Calculated properties

HSE predicts that AgCuHgSnS4 (space group I-4) has a calculated smallest direct gap of 0.76 eV.
HSE gives Sr2NdBiO6 (space group P21/c) (remark: 4f levels left out) a calculated smallest direct gap of 4.06 eV.